Computed values

- wurtzite AlN [P63mc], C on N's site next to a vacancy of Al, net spin 0 μB at charge +2 and 1 μB at charge +1: DFT (r2SCAN) (remark: it has rearranged away from the named sites; the same atoms are lower as another defect; one charge is never the lowest (negative U); an unsure charge correction; this method missed its lab check) (+2/+1) CTL above the VBM 2.14 eV, (+2/+1) CTL below the CBM 2.76 eV
- rutile SnO₂ [P4₂/mnm, #136], nitrogen at the oxygen position, total magnetic moment 2 μB for q = +3 and 1 μB for q = +2: DD-r2SCAN (remark: it has rearranged away from the named sites; one charge is never the lowest (negative U)) (+3/+2) CTL above the VBM 1.30 eV, (+3/+2) CTL below the CBM 2.69 eV